Computed values

Within harmonic transition-state theory on optB88-vdW//rev-vdW-DF2, the N2O* → NO* + N* step on ruthenium(0001) carrying 1.9 preadsorbed 1,3-cyclohexadiene (chd) molecules per nm² (1.59 nm² cell, chd: 1,3-cyclohexadiene) (remark: the same calculation in rev-vdW-DF2 missed its lab check on clean surfaces' barriers) is found to have a 200 °C forward rate constant, log10(k/s⁻¹) of 11.4, a 300 °C forward rate constant, log10(k/s⁻¹) of 11.7, a 400 °C forward rate constant, log10(k/s⁻¹) of 11.9, a log10 of the site-normalized backward rate constant in s⁻¹ at unit coverages, 300 °C of -5.6 and a log10 of the reactive sticking probability at 300 °C, assuming no blocking by the layer of 0.0.

Within r2SCAN+rVV10//rev-vdW-DF2, H adatom on Ir(111) precovered with 2.9 PF3 per nm² (1.03 nm² cell) (remark: the same calculation in rev-vdW-DF2 missed its lab check on clean surfaces) is found to have a formation energy w.r.t. H2 gas of -0.58 eV and a change in E_ads with respect to the pristine surface (positive = less strongly bound) of 0.04 eV.

Re solute at the fcc Rh Σ5 (001) twist grain boundary (one solute atom per 0.72 nm²) was studied in DFT (r2SCAN) (remark: only its sign was checked against measurements), where its Rice-Wang change in cleavage work per impurity atom (negative when embrittling), impurity at its minimum-energy site on either cleaved surface equals -0.18 eV and its change in work of separation per unit area (solute at its most stable site on either fracture surface) equals -0.04 J/m².

Within DFT (r2SCAN), an O atom (bonded to 3 Ga; 3.68 Å from the defect) at interstitial H (charge +1; as a hydroxyl; nearest metals Ga at 2.3 Å, Ga at 2.4 Å, Ga at 2.4 Å, Ga at 2.5 Å and Ga at 2.9 Å) in amorphous Ga2O3 (a-Ga2O3) (remark: not checked against measurements; a learned potential made the glass; without the cell's charged background, about 0.2 eV higher per unit of positive charge; with the core hole its sign may differ) is found to have an initial-state O 1s core-level shift (CLS) from the mean O binding energy in the defect-free film of 0.00 eV and an initial-state O 1s core-level binding energy shift relative to the same atom in the defect-free structure of 0.15 eV.

An O atom (bonded to 2 Ga and 2 Zn; 3.95 Å from the defect) at interstitial H (charge -1; as a hydroxyl; nearest metals Ga at 2.3 Å, Zn at 2.4 Å, Ga at 2.6 Å, Ga at 3.1 Å and Zn at 3.2 Å) in amorphous Ga-Zn oxide (Ga:Zn = 5:1) was studied in HSE06 on r2SCAN geometries (remark: such values missed their lab check; a learned potential made the glass; metals trap two of the electrons), where its ¹⁷O C_Q equals -3.55 MHz.

interstitial O near the interface of amorphous HfO2 on monolayer MoS2 (0.2 Å into the monolayer MoS2 from interface 2, bonded to 1 Hf + 1 S at charge 0, bonded to 1 H + 2 Hf at charge -2) was studied in HSE06+D3(BJ) (remark: one site in one model; the defect moves or rebonds away from this site; its depth differs with its charge; this method missed its lab check), where its CTL (0/-2) referenced to the VBM of single-layer MoS2 equals 1.93 eV, its (0/-2) CTL below the CBM of monolayer MoS2 equals 0.19 eV, its E_t − E_v (0/-2), a-HfO2 equals 2.84 eV and its CTL (0/-2) depth below the a-HfO2 CBM equals 2.71 eV.

A surface Hf atom (bonded to H and 6 O; 0.9 Å below the adsorbate-free surface's top heavy atom) beside intact adsorbed SiH(NMe2)3 on bare monoclinic HfO2(-111) (coverage 0.76 per nm²) was studied in HSE06 ΔSCF on r2SCAN+rVV10 geometries (remark: its lab check passed, but had no case like this; its calibration, in a metal, may not carry over; less sure for a transition metal in a compound), where its Hf 4f7/2 core-level binding energy (CLBE, from the surface's pre-adsorption vacuum level, aligned to one measured peak) equals 21.21 eV.

Within DFT (r2SCAN), an O atom (bonded to 4 Zn at 1.89 to 2.03 Å) in amorphous GaZnO_x (Ga/Zn = 1/1) (defect-free, quenched sample 3) (remark: such values missed their lab check; a learned potential made the glass) is found to have a ¹⁷O C_Q of -1.40 MHz and an asymmetry parameter of the nuclear quadrupole interaction of 0.43.

An O atom (bonded to 1 In, 1 Ga and 2 Zn; 3.27 Å from the defect) at interstitial H (charge -1; as a hydroxyl; nearest metals Zn at 2.3 Å, In at 2.6 Å, Ga at 2.8 Å, In at 2.9 Å and Zn at 3.0 Å) in amorphous 5:1:3 indium-gallium-zinc oxide was studied in LAK on r2SCAN geometries (remark: such values missed their lab check; a learned potential made the glass; it may ionize in a larger cell; metals trap two of the electrons, and in HSE06 such forms are almost never as stable as charge +1), where its ¹⁷O C_Q equals 3.29 MHz.

the reaction cyclo[CH2CH2CH2CH2CH2CH]* → cyclo[CH2CH2CH2CH2CHCH]* + H* on Al/Ru-terminated RuAl(110) was studied in optB88-vdW//rev-vdW-DF2 (remark: the same calculation in rev-vdW-DF2 missed its lab check), where its barrier height from the adsorbed reactant to the transition state equals 0.09 eV.

monoclinic (P21/c) ZrO2 with Y on 12.5% of the cation sites and compensating vacancies on 3.12% of the O sites (clamped to the polar phase's (001) plane at -2% biaxial strain, in its own lowest orientation, one quasi-random Zr28Y4O62 cell) was studied in HSE06 on r2SCAN+rVV10 geometries (remark: not checked against measurements; a more distorted form of the stress-free polar phase is lower), where its ΔE_HOMO relative to the polar Pca2_1 film, aligned at the anions equals -0.16 eV and its ΔE_CBM vs polar Pca21 film (anion alignment) equals -0.04 eV.

Within a mean-field microkinetic model on rev-vdW-DF2 (worse than guessing on published processes), thermal ALD of Ni on Ni(111) from Ni(Me-amd)2, then N2H4 (doses: 10 Pa for 2 s then 100 Pa for 10 s, with 5 s purges, Me-amd: N,N'-dimethylacetamidinate) (remark: this model missed its lab check; the model has no sink for the precursor's carbon, so any that stays limits growth; saturation is unsure, as dense layers rebuild the surface; self-limited growth, with solid C favoured) is found to have a net Ni deposition per ALD cycle at 300 °C of 0.93 atoms/nm².

Within hybrid DFT (HSE06), the N_Si-S_Si associate in diamond cubic silicon (charge 0, spin 1/2, about C3v symmetry, nucleus: Si with 1 S at 2.31 Å and 3 Si at 2.33 to 2.35 Å, with the most spin, mean of 3 alike) (remark: the cell is far too small for this state; sensitive to the k-mesh; the isotropic part lacks core polarization) is found to have a ²⁹Si isotropic hf coupling (A_xx + A_yy + A_zz)/3 of -16.8 MHz and a b(²⁹Si) (A∥ = a + 2b) of -5.89 MHz.

[Ni(C2H4NO2)3]⁻ dissolved in water (octahedral, triplet, ligand bound by 3 amine N and 3 carboxyl O; ligand, in any protonation state: glycinate) was studied in ωB97M-V/SMD//B3LYP-D4 with no outer waters, where its HOMO level equals -8.781 eV, its energy of the lowest unoccupied molecular orbital (which may be diffuse) equals 0.910 eV, its implicit solvation energy equals -376.0 kJ mol⁻¹ and its dipole moment about the center of mass equals 13.81 D.

Within hybrid DFT (HSE06), F on O's site next to F on O's site in rutile TiO2 [P42/mnm] (charge 0, spin 1, about C2 symmetry, nucleus: F with 3 Ti at 2.12 to 2.14 Å, part of the defect, 4.06 Å from the atom with the most spin, mean of 2 alike) is found to have a spin density integrated over the atom's Voronoi cell of 0.000 electrons.

An O atom (bonded to 3 In and 1 Ga; 2.93 Å from the defect) at an O vacancy (charge +2; the missing O was bonded to 2 In and 1 Ga; nearest metals In at 2.3 Å, Ga at 2.6 Å, In at 2.8 Å, Zn at 3.0 Å and In at 3.8 Å) in amorphous 4:1:1 indium-gallium-zinc oxide was studied in DFT (r2SCAN) (remark: such values missed their lab check; a learned potential made the glass), where its ¹⁷O C_Q equals 4.21 MHz and its asymmetry parameter of the nuclear quadrupole interaction equals 0.65.

Within r2SCAN with HSE06 band edges, the P_i defect in normal spinel magnesium aluminate (in the growth that favours it most, with chemical potentials relative to the elements of 0 eV for P) (remark: a lower state may be missing; not checked against measurements) is found to have a formation energy (charge +2, Fermi level at VBM) of 0.33 eV, a formation energy (charge 0, Fermi level at VBM) of 8.01 eV and a formation energy (charge -1, Fermi level at VBM) of 13.22 eV.

Al on Zn's site next to a vacancy of Ga in InGaZnO4 [P2/m] (with its cations ordered, net spin 1 μB at charge +1 and 0 μB at charge 0) was studied in DFT (r2SCAN) (remark: one charge is never the lowest (negative U); the spin is unsure), where its total mass-weighted distortion ΔQ (+1/0) equals 5.03 amu^½ Å and its maximum ionic displacement between the +1 and 0 charge states equals 0.44 Å.

Within optB86b-vdW on r2SCAN geometries, Ta interstitial migration in titanium carbide (TiC) [No. 225] (remark: not checked against measurements; a lower path may be missing) is found to have a barrier to long-range 3D migration of 3.39 eV, a formation energy of the highest transition state for Ta migration, referenced to bulk Ta of 10.96 eV and an interstitial migration energy E_m along a path that never takes a substitutional site of 0.59 eV.

Within HSE06 on r2SCAN geometries, a Zn atom (bonded to 4 O at 1.96 to 2.03 Å) in amorphous In-Ga-Zn oxide (In:Ga:Zn = 5:1:6) (defect-free, quenched sample 5) (remark: such values missed their lab check; a learned potential made the glass) is found to have a C_Q (e²qQ/h) of ⁶⁷Zn of 16.2 MHz.

Within HSE06 on r2SCAN geometries, an O atom (bonded to 3 In and 1 Ga at 1.87 to 2.44 Å) in amorphous 10:1:1 indium-gallium-zinc oxide (defect-free, quenched sample 7) (remark: such values missed their lab check; a learned potential made the glass) is found to have a ¹⁷O C_Q of 3.58 MHz.

A surface Cu atom (bonded to H and 9 Cu, and to Al of the adsorbate; 0.1 Å above the adsorbate-free surface's top heavy atom; one of 2 alike) beside intact adsorbed AlH3(NEtMe2) on Cu(111) (clean surface) (coverage 1.14 per nm²) was studied in r2SCAN ΔSCF on r2SCAN+rVV10 geometries (remark: its lab check passed, but had no case like this; at best metastable, as a reacted form is lower), where its Cu 2p3/2 binding energy (referenced to the Fermi level, calibrated to one measured line) equals 933.25 eV, its Cu 2p3/2 binding energy shift relative to the substrate peak equals 0.45 eV, its Cu 2p3/2 initial-state shift vs. the substrate line equals 0.63 eV and its final-state contribution to the Cu 2p3/2 core-level shift relative to the substrate peak equals -0.18 eV.

One impact of a neutral 15 eV Ar atom on Si0.5Ge0.5(100)-(2×1):Cl surface with one Cl bonded to each dimer atom (incident along the normal, on a line that passes 0.53 Å from Cl 2.0 Å above the top and 1.22 Å from Ge at the top, slab at 0 K, depths below the host's highest atom, negative above it) was studied in r2SCAN molecular dynamics (remark: one trajectory, not a mean), where its net potential-energy increase ΔE_p after 1.3 fs equals -0.01 eV, its net potential-energy increase ΔE_p after 8.9 fs equals 0.06 eV, its net potential-energy increase ΔE_p after 16.6 fs equals 0.91 eV, its net potential-energy increase ΔE_p after 25 fs equals 5.30 eV, its net potential-energy increase ΔE_p after 29.2 fs equals 7.64 eV and its net potential-energy increase ΔE_p after 41.7 fs equals 7.99 eV.

A C atom (in C8H13Pt; bonded to H, 2 C and Pt; one of 2 alike) of reacted Pt(MeCp)Me3 (split into C8H13Pt (on Ga and N) and CH3 (on Ga)) on bare, unpassivated (10-10) GaN (coverage 1.01 per nm²) was studied in r2SCAN+rVV10 (remark: other products may be lower), where its bond distance R(C–H) equals 1.08 Å, its minimum bond distance r_min(C–C) equals 1.39 Å, its length of the longest carbon–carbon bond equals 1.53 Å, its bond distance R(C–Pt) equals 2.27 Å and its height above the topmost non-hydrogen atom of the adsorbate-free surface equals 2.3 Å.